Within HSE03, GeSi2C3 in Cm is found to have a calculated smallest direct gap of 2.492 eV.
HfTlS$_2$Cl in P2$_1$/m (uniaxial strain ε = +3% along [010]) was studied in DFT-PBEsol, where its calculated smallest direct gap equals 1.240 eV.